First-principles data

Within transition-state theory on RPBE//r2SCAN+rVV10, the ligand transfer F* + BBr3 → Br* + BFBr2, which hands Br to a top Si atom (originally bonded to 3 O and 1 F) on F-covered α-cristobalite SiO2(101), 4.9 F per nm² (surface unit cell of 1.63 nm²) (remark: r2SCAN+rVV10 missed its lab check on barriers) is found to have a log10 of the rate of passing over the activation barrier in s⁻¹ per available site, gas reactant at 1 Torr, 150 °C of -21.9, a log10 of the rate of passing over the activation barrier in s⁻¹ per available site, gas reactant at 1 Torr, 250 °C of -17.7 and a log10 of the rate of passing over the activation barrier in s⁻¹ per available site, gas reactant at 1 Torr, 350 °C of -14.7.

The etch step Cl2(g) → Cl (on a further Si) + Cl (on a further Si), with the surface's Si-Si and Si-Si parted (the first reaction of Cl2 near the Ge-Si back bond of (*Si)GeCl3) on H-terminated Si(111) with one H per top-layer Si atom (surface unit cell of 1.15 nm²) was studied in transition-state theory on rev-vdW-DF2//r2SCAN+rVV10 (remark: r2SCAN+rVV10 missed its lab check on barriers; another bond may react more easily), where its log10 of the rate of passing over the activation barrier in s⁻¹ per available site, gas reactant at 1 Torr, 25 °C equals -3.1, its log10 of the rate of passing over the activation barrier in s⁻¹ per available site, gas reactant at 1 Torr, 250 °C equals -0.8, its log10 of the rate of passing over the activation barrier in s⁻¹ per available site, gas reactant at 1 Torr, 600 °C equals 0.6, its log10(k/s⁻¹) from the adsorbed state at 25 °C equals 2.8, its log10(k/s⁻¹) from the adsorbed state at 250 °C equals 6.7 and its log10(k/s⁻¹) from the adsorbed state at 600 °C equals 8.7.

Within transition-state theory on r2SCAN+rVV10, the reaction AsH3(g) → AsH2* + H* (dissociative adsorption) at the two atoms of one dimer (bare Ge and bare Ge) on Si0.5Ge0.5 (001) 2x1, clean, fully strained to Si, in-plane strain −2.0% (surface cell area 2.36 nm²) (remark: this method missed its lab check on barriers; one random arrangement of the alloy) is found to have a log10 of the gas-surface reaction rate in s⁻¹ per free site at a reactant gas pressure of 1 Torr and 400 °C of 2.6, a log10 of the gas-surface reaction rate in s⁻¹ per free site at a reactant gas pressure of 1 Torr and 600 °C of 2.6, a log10 of the gas-surface reaction rate in s⁻¹ per free site at a reactant gas pressure of 1 Torr and 800 °C of 2.7, a log10 of the gas-surface reaction rate in s⁻¹ per free site at a reactant gas pressure of 1 Torr and 1000 °C of 2.7, a log10(k/s⁻¹) from the adsorbed state at 400 °C of 7.1 and a log10(k/s⁻¹) from the adsorbed state at 600 °C of 8.4.